When the tantalum gold silicide Ta2AuSi (P4/mmm) is calculated with LDA, the theoretical band gap is 0.00 eV.
When Mg2TaCu intermetallic (I4/mmm) is calculated with r2SCAN-L, the ΔH_f is 0.25 eV atom⁻¹.
When Sr2CaSe3 (P-3m1) is calculated with SOGGA, the effective mass of electrons is 0.36 m0.
We ran PBEsol on LaPtGe2Si (I4mm) (remark: without LO-TO splitting) and found that its highest phonon wavenumber at q = 0 (without LO–TO splitting) is 371 cm-1.